Computed values

Er₅C₂N₂ in C2/m / LDA / density: 10.31 g/cm³ / states at Fermi level: 0.57 per eV per atom
BaRhGe₃ in I4mm / r²SCAN / density: 7.17 g/cm³ / energy above competing phases: 11 meV/atom / cohesive energy: 4.41 eV/atom / states at Fermi level: 0.35 per eV per atom
LiCa2AuO4 in P4/mmm / r²SCAN / density: 5.87 g/cm³ / energy above competing phases: 37 meV/atom / cohesive energy: 4.67 eV/atom
TiIrP in P6₃mc / r²SCAN / density: 10.20 g/cm³ / energy above competing phases: 212 meV/atom / cohesive energy: 5.99 eV/atom / states at Fermi level: 0.21 per eV per atom
GaTaF₆ in P1̄ / r²SCAN / density: 5.80 g/cm³ / energy above competing phases: 284 meV/atom / cohesive energy: 4.81 eV/atom
KAgF₃ in Pnma / r²SCAN / density: 4.21 g/cm³ / energy above competing phases: -32 meV/atom
Li₂MnGeO₄ in Pmn2₁ / r²SCAN / density: 3.85 g/cm³ / energy above competing phases: -12 meV/atom / cohesive energy: 4.80 eV/atom
NbOF3 in I4 / r²SCAN+rVV10 / density: 4.11 g/cm³ / energy above competing phases: 32 meV/atom / cohesive energy: 5.71 eV/atom
Mn₂O₃ in C2/m / r²SCAN+U / density: 4.80 g/cm³ / energy above competing phases: 81 meV/atom [experimental value: Mn2O3 (phase not stated): density 4.89 g/cm³ (298 K)]
CrSeCl in Pnma / PBE / density: 4.21 g/cm³ / energy above competing phases: 30 meV/atom / cohesive energy: 3.51 eV/atom
Mn5O8 in C2/m / r²SCAN+U / density: 4.89 g/cm³ / energy above competing phases: 0 meV/atom [experimental value: density 4.85 g/cm³ (monoclinic, 293 K)]
Li₂Fe₅S₈ in P1 / r²SCAN / density: 2.98 g/cm³ / energy above competing phases: 17 meV/atom / cohesive energy: 4.07 eV/atom
CaCoN in P42/mmc / PBE / density: 4.19 g/cm³ / energy above competing phases: -70 meV/atom / cohesive energy: 4.67 eV/atom / states at Fermi level: 0.16 per eV per atom
Rh₂CuPb in Fm3̄m / r²SCAN / density: 12.88 g/cm³ / energy above competing phases: 30 meV/atom / cohesive energy: 4.42 eV/atom / states at Fermi level: 0.40 per eV per atom
Lu₂Ni₆Zn₁₁ in R3̄m, no spin / r²SCAN / density: 9.00 g/cm³ / cohesive energy: 3.04 eV/atom / states at Fermi level: 0.521 per eV per atom
Fe2Be3Ga in R-3m / r²SCAN / density: 5.76 g/cm³ / energy above competing phases: 77 meV/atom / cohesive energy: 4.05 eV/atom / states at Fermi level: 0.18 per eV per atom
RbNa₂ScF₆ in Pc / r²SCAN / density: 3.29 g/cm³ / cohesive energy: 4.74 eV/atom
Y₂O₂(TeO₃) in P1̄ / PBE / density: 5.34 g/cm³ / cohesive energy: 5.95 eV/atom
NiCoMnSe₃ in Cc / r²SCAN / density: 5.19 g/cm³ / cohesive energy: 3.84 eV/atom
Cs₄SnF₆ in C2 / r²SCAN+rVV10 / density: 4.22 g/cm³ / energy above competing phases: 110 meV/atom / cohesive energy: 3.82 eV/atom
RbLi₃Br₄ in Cmc2₁ / r²SCAN+rVV10 / density: 3.10 g/cm³ / energy above competing phases: 57 meV/atom / cohesive energy: 3.20 eV/atom
YAuGe in P6₃mc / r²SCAN / density: 9.48 g/cm³ / energy above competing phases: -101 meV/atom / cohesive energy: 4.73 eV/atom / states at Fermi level: 0.13 per eV per atom
PtGeS in Pca2₁ / r²SCAN / density: 9.70 g/cm³ / energy above competing phases: -213 meV/atom / cohesive energy: 4.85 eV/atom
SrNi₄Cu in P6̄m2 / r²SCAN / density: 7.45 g/cm³ / energy above competing phases: 28 meV/atom / cohesive energy: 4.05 eV/atom / states at Fermi level: 0.71 per eV per atom